First-principles data

Calculations on the initial uptake of tricarbonyl(1,3-cyclohexadiene)ruthenium with no inhibitor on a-Si3N4 [4.3 NH2 + 4.3 NH per nm²] in comparison with a-SiO2 [4.1 OH per nm²] (precursor pressure at the surface 10 Pa) with transition-state theory on HSE06-D3(BJ)//r2SCAN+rVV10 (no better than guessing on published processes) (remark: r2SCAN+rVV10 missed its lab check on sticking probabilities; first steps on ideal surfaces, not a film's selectivity; one patch of a glass that a learned potential made; the limits are for a further step that takes 1 s or no time; the slab has a lower form; this approach missed its lab check on selectivity; uptake on SiO2 may be too low) yield a lower bound on log₁₀(r_Si3N4/r_SiO2) at 150 °C of -11.2, a lower bound on log₁₀(r_Si3N4/r_SiO2) at 250 °C of -8.8, a lower bound on log₁₀(r_Si3N4/r_SiO2) at 350 °C of -7.3, an upper bound on log10(r_Si3N4/r_SiO2) at 150 °C of -1.8, an upper bound on log10(r_Si3N4/r_SiO2) at 250 °C of -0.5 and an upper bound on log10(r_Si3N4/r_SiO2) at 350 °C of -0.5.